Calculated properties

[DFT (r2SCAN)] triclinic Ca3N4 in P-1: atomic volume = 15.5 Å³/atom
[DFT (r2SCAN)] Sc8B8N3Cl in P-3m1: atomic volume = 11.6 Å³/atom
[DFT (r2SCAN)] SnGeF6 in R-3: atomic volume = 14.7 Å³/atom
[DFT (r2SCAN)] cubic Co2TaSi in Fm-3m: atomic volume = 12.5 Å³/atom